Simulation summary

When Sn2SeS3 (R-3m) is calculated with hybrid DFT (HSE06), the computed minimum direct energy gap is 1.62 eV. When Hf2TiSb (I-4) (no spin) is calculated with DFT (r2SCAN), the density ρ is 10.41 g/cc, the E_coh is 5.42 eV/atom and the density of states at the Fermi level is 0.617 per eV per atom.